Simulation summary

compound  symmetry  system  method  remark  core-level Hf 4f binding-energy shift (relative to the perfect crystal) [eV]  initial-state part of the Hf 4f shift (relative to the perfect crystal) [eV]  final-state (screening) part of the Hf 4f shift (relative to the perfect crystal) [eV]
monoclinic HfO2  P21/c  Y on Hf's site, charge -1, atom: Hf with 7 O at 2.03 to 2.25 Å, 3.3 Å from the defect  r²SCAN ΔSCF  such values missed their lab check, which had only other elements; the frozen core may make Hf's shifts 10 to 20% too large  -0.31  -0.31  0.00